Compound	System	Method	Remark	Energy of the heaped or upright form less the flat-lying form [eV]
3-atom Ru cluster on θ-TaN(0001) with a full layer of NH in the sites of the next N	unreacted with the surface	DFT (PBEsol)	the same calculation in r2SCAN+rVV10 missed its lab check; rests on an intact structure that is metastable against reacting with the surface; an idealized termination	-2.09
adsorbed Ti3 cluster on the basal plane of monolayer 1T-HfS2	unreacted with the surface	r²SCAN+rVV10	this method missed its lab check	2.59
clean Ti-terminated TiN(111) surface with an adsorbed Ag_5 cluster	unreacted with the surface	RPBE	the same calculation in r2SCAN+rVV10 missed its lab check; the program warned about an electronic state; the slab's magnetism may be an artefact	0.85
5-atom Au cluster on the Ag(111) surface	unreacted with the surface	RPBE	the same calculation in r2SCAN+rVV10 missed its lab check; a larger cell may hold a lower, longer shape	0.16
Pd_2 on 2D hexagonal BN (monolayer)	unreacted with the surface	HSE06+D3(BJ)//r²SCAN+rVV10	the same calculation in r2SCAN+rVV10 missed its lab check	0.57
a 3-atom Ir cluster on bare RuO2(110)	unreacted with the surface	RPBE	the same calculation in r2SCAN+rVV10 missed its lab check; the slab's magnetism may be an artefact	0.29
4-atom Mo cluster on the Cu(111) surface	unreacted with the surface	RPBE	the same calculation in r2SCAN+rVV10 missed its lab check	0.91
a 3-atom Al cluster on a free monolayer of MoS2, with one top S in 16 missing	unreacted with the surface	r²SCAN+rVV10	this method missed its lab check; only one of the forms has an atom in the vacancy; a much lower form may have been missed; the flat form isn't level	2.49
3-atom Mg cluster on H-passivated Si(111) with one H per surface Si atom	unreacted with the surface	rev-vdW-DF2	the same calculation in r2SCAN+rVV10 missed its lab check; the heaped form may be barely stable, or a saddle	0.28
AlN(10-10)-supported Ru_6 cluster (bare support)	unreacted with the surface	r²SCAN+rVV10	this method missed its lab check; a larger cell may hold a lower, longer shape; the program warned about an electronic state; the flat form isn't level	0.50
5-atom Cu cluster on the Pt(111) surface	unreacted with the surface	r²SCAN+rVV10	this method missed its lab check; the program warned about an electronic state	0.91
Sb3 cluster adsorbed on monolayer WS2	unreacted with the surface	DFT (PBEsol)	the same calculation in r2SCAN+rVV10 missed its lab check; a much lower form may have been missed; the heaped form may be barely stable, or a saddle	1.22